monoclinic CdSnO3 (#8) | DFT (LDA) (remark: doubtful: it includes the strain energy of another functional's geometry) | formation energy from the elements: -1.62 eV per atom
Pd2NiPtGe4 (Pm) | DFT-PBE (remark: doubtful: it includes the strain energy of another functional's geometry) | formation energy from the elements: -0.40 eV per atom
Bi2YAlO6 (P4/mmm) | WC (remark: doubtful: it includes the strain energy of another functional's geometry) | formation energy from the elements: -2.03 eV per atom
orthorhombic ZnCdSeTe (#25) | PBE+D3(BJ) | formation energy from the elements: -0.46 eV per atom